Simulation summary

| Crystal | Case | Functional | Remark | Result |
|---|---|---|---|---|
| BP (F-43m) with C on 3.12% of the B sites (1.3×10²¹ cm⁻³) | periodic array of neutral dopants, at the undoped r2SCAN lattice, no spin-orbit coupling | DFT-r2SCAN | the same calculation in HSE06 missed its lab check; the Fermi level is uncertain | Fermi energy measured from the top of the valence band 1.596 eV |
| α-Ga2O3 (R-3c) with Cl on 4.17% of the O sites (2.6×10²¹ cm⁻³) | periodic array of neutral dopants, at the undoped r2SCAN lattice, no spin-orbit coupling | HSE06 on r²SCAN geometries | this method missed its lab check | Fermi energy measured from the top of the valence band 6.329 eV; optical (conductivity) effective mass of electrons 0.506 m₀; unscreened plasma frequency 2.66 eV |
| ZnO (P63mc) with Sc on 1.39% of the Zn sites (5.9×10²⁰ cm⁻³) | periodic array of neutral dopants, at the undoped r2SCAN lattice, no spin-orbit coupling | DFT-r2SCAN | the same calculation in HSE06 missed its lab check | Fermi energy measured from the top of the valence band 2.115 eV; shift of the absorption edge to higher energy 0.971 eV; optical (conductivity) effective mass of electrons 0.398 m₀; unscreened plasma frequency 1.43 eV |
| cubic BN (F-43m) doped with O on 6.25% of the N sites (5.3×10²¹ cm⁻³) | periodic charge-neutral doping, pristine r2SCAN lattice constants, SOC not included | DFT-r2SCAN | the same calculation in HSE06 missed its lab check; the Fermi level is uncertain | Fermi energy measured from the top of the valence band 5.809 eV |
| rutile GeO2 (P42/mnm) with Cl on 3.12% of the O sites (2.2×10²¹ cm⁻³) | periodic array of neutral dopants, at the undoped r2SCAN lattice, no spin-orbit coupling | HSE06 on r²SCAN geometries | this method missed its lab check | Fermi energy measured from the top of the valence band 5.062 eV; shift of the absorption edge to higher energy 1.645 eV; optical (conductivity) effective mass of electrons 0.554 m₀; unscreened plasma frequency 2.36 eV |
| As-substituted diamond (Fd-3m, As/(As+C) = 0.781%, As content 1.4×10²¹ cm⁻³) | periodic charge-neutral doping, pristine r2SCAN lattice constants, SOC not included | LAK on r²SCAN geometries | the same calculation in HSE06 missed its lab check | Fermi energy measured from the top of the valence band 4.882 eV; optical (conductivity) effective mass of electrons 0.415 m₀; unscreened plasma frequency 2.15 eV |
| Zn2SnO4 (P4122) with In at 3.12% of the Zn positions and a dopant density of 7.7×10^20 cm^-3 | periodically repeated neutral dopants, site with 6 O neighbors and point symmetry 2, r2SCAN lattice constants of the pristine host, no SOC | TASK on r²SCAN geometries | the same calculation in HSE06 missed its lab check; another form is close in energy, and other methods may prefer it | Fermi energy measured from the top of the valence band 3.712 eV; shift of the absorption edge to higher energy 0.811 eV; optical (conductivity) effective mass of electrons 0.415 m₀; unscreened plasma frequency 1.60 eV |
| MgZnO2 (Pmc21) with Si on 12.5% of the Mg sites (2.6×10²¹ cm⁻³) | ordered alloy, periodic array of neutral dopants, at the undoped r2SCAN lattice, no spin-orbit coupling | TASK on r²SCAN geometries | the same calculation in HSE06 missed its lab check; the Fermi level is uncertain | Fermi energy measured from the top of the valence band 5.389 eV; shift of the absorption edge to higher energy 1.652 eV |